Computed values

Formula & Space group & Case & Theory & Remark & Result \\
\hline
monoclinic Ca8Pd2Au & Cm & Au-197 Mossbauer data & DFT-r2SCAN & - & QS(Au) -0.80 mm/s; Vzz(Au) -7.20 ×10²¹ V/m²; Au quadrupolar asymmetry parameter ηQ 0.56 \\
Ta2NiIr & I4/mmm & - & DFT-r2SCAN & - & Vzz(Ta) 0.93 ×10²¹ V/m²; Ta quadrupolar coupling magnitude 71.1 MHz; highest pure quadrupole resonance frequency of tantalum 15.2 MHz \\
tetragonal AgBiCr2O8 & I-4 & Gd atom occupying a Bi lattice site (Gd_Bi), μi fixed by the host's decomposition phases & r²SCAN with HSE06 band edges & further charges may be stable; By its imaginary polar vibration the perfect crystal would distort at 0 K, and these numbers are for the undistorted form & defect formation energy at the valence band maximum (q = 0) 0.09 eV \\
Mg4P6ON12 & I-43m & at 600 K & DFT-r2SCAN & - & phonon frequency below which 50% of the heat is carried 80 1/cm; phonon frequency below which 90% of the heat is carried 244 1/cm \\
orthorhombic Ti3FeN & Cmcm & - & r²SCAN with spin–orbit coupling & - & Fe orbital moment for magnetization along the c axis 0.022 μ_B; orbital magnetic moment of iron with spins along [1 −0.37 0] 0.026 μ_B \\
tetragonal Sr2IrIn8 & P4/mmm & Ir-193 Mossbauer data & DFT-r2SCAN & - & QS(Ir) -0.09 mm/s; Vzz(Ir) -0.59 ×10²¹ V/m²; Ir quadrupolar asymmetry parameter ηQ 0.00 \\
Hf2IrPd & Cmcm & 193Ir Mössbauer spectrum & DFT-r2SCAN & - & QS(Ir) -3.30 mm/s; Vzz(Ir) -21.3 ×10²¹ V/m²; Ir quadrupolar asymmetry parameter ηQ 0.18 \\
monoclinic RbIrF5 & C2/c & - & DFT-r2SCAN & - & absolute value of the spin moment μS at the Ir site (SOC included) 0.36 μ_B \\
monoclinic CsFePuS3 & P21/m & - & r²SCAN+rVV10 & - & occupied Pu 5f band center relative to the Fermi level -0.98 eV; number of 3p electrons per sulfur atom in filled states 4.7; occupied S 3p band center relative to the Fermi level -3.34 eV \\
orthorhombic Ba3Pd3Au2 & Cmcm & Au-197 Mossbauer data & DFT-r2SCAN & - & QS(Au) 3.34 mm/s; Vzz(Au) 31.5 ×10²¹ V/m²; Au quadrupolar asymmetry parameter ηQ 0.12 \\
NaPO3 & P-1 & at 300 K & DFT-r2SCAN & - & median relaxation time τ of the heat carriers in the direction of maximum thermal conductivity 1.6 ps \\
monoclinic Ti2Pd3Al & P2/m & - & DFT-r2SCAN & - & Ti local moment 0.66 μ_B \\
monoclinic AuO & P21/c & - & r²SCAN+rVV10 shifted to the HSE06 gap & - & optical absorption coefficient for vertical transitions at a wavelength of 589 nm 24 per μm; ideal solar cell efficiency for a 0.5 μm thick absorber with direct absorption only 30.4 % \\
monoclinic C12H16N4Na & C2/c & - & r²SCAN+rVV10 & - & NN N–H separation 1.01 angstrom; NN C–H separation 1.08 angstrom; NN C–N separation 1.35 angstrom; minimum C–C interatomic distance 1.37 angstrom; NN Na–N separation 2.42 angstrom \\
TiCrRh6 & P4/mmm & - & r²SCAN with spin–orbit coupling & - & Cr orbital moment for magnetization along the c axis 0.004 μ_B; Cr orbital magnetic moment (spin quantization axis along a) 0.006 μ_B \\
rhombohedral ZnGeAsP & R3m & holes in the valence band & HSE06 with spin–orbit coupling & - & thermopower at 900 K for a doping level of 1e+18 cm⁻³ -56 μV K⁻¹; thermopower at 900 K for a doping level of 1e+19 cm⁻³ -11 μV K⁻¹; thermopower at 900 K for a doping level of 1e+20 cm⁻³ 178 μV K⁻¹; thermopower at 900 K for a doping level of 1e+21 cm⁻³ 83 μV K⁻¹ \\
monoclinic NiAu2F8 & P21/c & - & r²SCAN+U & - & Au quadrupolar coupling magnitude 343 MHz; highest pure quadrupole resonance frequency of gold 172 MHz \\
cubic Co8IrS8 & Fm-3m & - & DFT-r2SCAN & - & AU 0.35 \\
hexagonal BaIrO3 & P63mc & - & DFT-r2SCAN & - & Ir quadrupolar coupling magnitude 517 MHz; highest pure quadrupole resonance frequency of iridium 258 MHz \\
MgP2 & P43212 & - & r²SCAN with spin–orbit coupling & - & undoped conductivity σ along lattice vector a divided by scattering time τ at 900 K 0.00044 ×10¹⁸ per Ω m s \\
monoclinic Au2Zn4Ga & C2/m & Au-197 Mossbauer data & DFT-r2SCAN & - & QS(Au) -1.66 mm/s; Vzz(Au) -14.2 ×10²¹ V/m²; Au quadrupolar asymmetry parameter ηQ 0.78 \\
tetragonal BaAuIn5 & P4/mmm & - & DFT-r2SCAN & - & Vzz(Au) 0.11 ×10²¹ V/m²; Au quadrupolar asymmetry parameter ηQ 0.00; Au quadrupolar coupling magnitude 1.42 MHz; highest pure quadrupole resonance frequency of gold 0.711 MHz \\
tetragonal FeNi2Ga3 & P4/mmm & - & r²SCAN with spin–orbit coupling & - & Fe orbital moment for magnetization along the c axis 0.057 μ_B; Fe orbital magnetic moment (spin quantization axis along b) 0.063 μ_B \\
orthorhombic PaI2Br & Imm2 & - & r²SCAN+rVV10 & - & average volume of protactinium atoms by Bader partitioning 24.6 Å^3; average volume of iodine atoms by Bader partitioning 44.5 Å^3; average volume of bromine atoms by Bader partitioning 36.3 Å^3 \\